Simulation summary

[r2SCAN+rVV10] Ag1 Nb1 S4 Ta1 in P3m1, #156: principal component of the electric field gradient at the niobium site = -1.31 ×10²¹ V/m², electric field gradient asymmetry η at the niobium nucleus = 0.00, abs(CQ) for Nb = 10.1 MHz, Nb NQR frequency ν_NQR (highest line) = 1.69 MHz